| compound | case | method | remark | result |
|---|---|---|---|---|
| gas-phase ligand exchange Zr(N(CH3)2)4 + BH3 → ZrH(N(CH3)2)3 + BH2N(CH3)2 | - | r2SCAN-D4//ωB97X-D3(BJ) | not checked against measurements; a lower saddle may exist | TS enthalpy at 298 K relative to separated reactants (singlet pathway, step 2 of 2) -87.9 kJ/mol |
| the reaction Zr(C2H5)Cp2Cl* → ZrCp2Cl* + C2H5* on Al-terminated D023-ZrAl3(110) | - | rev-vdW-DF2 | this method puts whole depositions too far uphill | reaction energy E_rxn, non-interacting separate adsorbates -0.71 eV |
| one tungsten atom incorporated on the silicon sublattice of TiSi at 5.0 Å below the Si/Ti-terminated (210) face | cell axes ordered b < c < a | rev-vdW-DF2 | - | vertical position of W above the clean surface's outermost atoms -4.74 Å; off-centre displacement of the tungsten atom 0.37 Å; r(W–nearest Ti) 2.54 Å; r(W–nearest Si) 2.54 Å; partial charge on W from Bader analysis -0.94 e; largest atomic displacement in the host lattice 0.33 Å |
| oxygen vacancy with added chlorine near the interface between Si4O5N2 and (001) silicon | within non-crystalline Si4O5N2, 0.3 Å from interface no. 1 | hybrid DFT (HSE06) | one site in one model; the passivant doesn't stay bonded at the defect; its depth differs with its charge | net spin moment of the cell at charge -1 0.00 μB; shortest bond length of the Cl atom, to Si, charge state -1 2.054 Å; IAO atomic charge of Cl for the defect in charge state -1 -0.30 e |
| rutile GeO2 | Hg incorporated on the Ge sublattice, ground-state structure at each charge state q | DD-r2SCAN | not checked against measurements | defect relaxation volume in charge state -2 at E_F = E_VBM 18.7 Å^3; defect relaxation volume in charge state -2 at E_F = E_CBM 2.0 Å^3; biaxial strain coefficient of the formation energy ((001) plane, tensile strain positive) in charge state -2, Fermi energy at the valence-band maximum -365 meV/%; strain derivative of the defect formation energy under uniaxial tension along [100], charge state -2, Fermi level at the VBM -96 meV/% |
| β-Si3N4(0001) bearing 6.0 NH2 groups and 6.0 NH groups per nm² | reaction N-H* + V(NMe2)4 → N-V(NMe2)3* + HNMe2 (first ligand exchange), slab model with a 1.50 nm² lateral cell | transition-state theory on HSE06-D3(BJ)//r2SCAN+rVV10 | r2SCAN+rVV10 missed its lab check on barriers | log10 of the rate constant in s⁻¹ from the adsorbed state at 100 °C -6.0; log10 of the rate constant in s⁻¹ from the adsorbed state at 200 °C -2.1; log10 of the rate constant in s⁻¹ from the adsorbed state at 300 °C 0.4; log10 of the rate constant in s⁻¹ from the adsorbed state at 400 °C 2.2 |
| Al(hfac) adsorbed on Al/Cu-terminated η2-CuAl(001) (axes b < c < a) | hfac: hexafluoroacetylacetonate | RPBE//rev-vdW-DF2 | the same calculation in rev-vdW-DF2 missed its lab check | ΔE_form, energy zero set by solid Al and H2O, CH4, HF and H2 gases 9.72 eV |
| monoclinic (P21/c) Hf0.5Zr0.5O2 with Y on 12.5% of cation sites and F on 6.25% of anion sites | unstressed, disorder represented by a single Hf14Zr14Y4O60F4 quasirandom cell | hybrid DFT (HSE06) | - | orientationally averaged static dielectric constant, clamped cell 17.4; smallest eigenvalue of the static ε_r tensor at zero strain change 15.1; intermediate principal value of the clamped static dielectric tensor 18.0; highest principal static k value at fixed strain 19.0 |
| transgranular (lattice) diffusion of La in fcc Rh | - | DFT (PBEsol) | the same calculation in r2SCAN missed its lab check | activation enthalpy of diffusion, including any defect formation enthalpy 3.06 eV |
| w-AlN | pair made of Mg incorporated on the Al sublattice and a H interstitial defect, net magnetization 0 μB (q = 0), 1 μB (q = -1), metastable geometry for q = -1 | DD-r2SCAN | one charge is never the lowest (negative U); one vibration describes it poorly; other motions may carry the capture; from an extrapolated curve; such barriers missed their lab check, and real ones can be far lower | nonradiative hole capture barrier in the Marcus approximation, charge state -1 before capture 0.60 eV |
| rupture of the Si–Br bond of the post-halogen-etch silicon model cluster Si(SiH3)3–Br by HF(aq) | explicit solvation by 4 further H2O, 1 mol dm⁻³ etchant, by an associative mechanism | ωB97M-V/C-PCM//B3LYP-D4 | this method missed its lab check; rough, as its top isn't a saddle | ΔG‡(25 °C, largest rise from reactants or any earlier minimum) 36.8 kJ/mol; log10 of the pseudo-first-order Eyring rate constant per bond in s⁻¹ at 25 °C and 1 mol/L etchant 6.4 |
| elementary reaction cyclo[CH(SiI)CHCHCHCH]_ads → cyclo[CH(Si)CHCHCHCH]_ads + I_ads over Si/Ti-terminated C54-type TiSi2(131) (axis setting a < b < c) | - | r2SCAN+rVV10//rev-vdW-DF2 | the same calculation in rev-vdW-DF2 missed its lab check | activation energy from the adsorbed reactant 0.40 eV |
| Si-O bond breaking by H2O, with assistance from H3PO4, in the water-solvated Si(GeH3)3-OH cluster model of SiGe | explicit solvation by 3 further H2O, 1 mol dm⁻³ etchant, direct mechanism involving no adduct, as an alternative to the lowest route found | LC-ωPBE-D3(BJ)/SMD//B3LYP-D4 | this method missed its lab check | ΔG‡(25 °C, largest rise from reactants or any earlier minimum) 79.6 kJ/mol |
| Ta in place of one Mo atom 0.7 Å below the Mo(111) surface | - | r2SCAN+rVV10 on rescaled rev-vdW-DF2 geometries | the same calculation in rev-vdW-DF2 missed its lab check on pure metals | substitutional energy of Ta at the Mo site (μ_Ta and μ_Mo from the pure solids) -0.18 eV; E_seg (vs. equivalent site 5.2 Å deep, negative when this site is preferred) 0.21 eV |
| otherwise clean Si0.5Ge0.5(001)-2×1, strained to the lattice of Si (−2.0%) | reaction BCl2* → BCl* + Cl* (decomposition of an adsorbed fragment; the group's Cl moves to a surface Si atom that is two bonds from its site, and its B atom bonds to a surface Ge atom that is two bonds from its site) at the two atoms of one dimer (Si-BCl2 and Si-Cl), 2.36 nm² cell | rev-vdW-DF2//r2SCAN+rVV10 | not checked against measurements; a state with two lone dangling bonds may have a lower, spin-polarized form; one random arrangement of the alloy | net energy change on reaction, ΔE 0.52 eV |
| α-AlF3 | Pb incorporated on the Al sublattice, Δμ_i = 0 for all elements, relative to the elemental phases | r2SCAN with HSE06 band edges | not converged with the cell's size; not checked against measurements | ΔH_f (E_F = E_VBM + E_g/2) 8.60 eV; thermodynamically stable charge state at E_F = E_VBM + E_g/2 -1 e |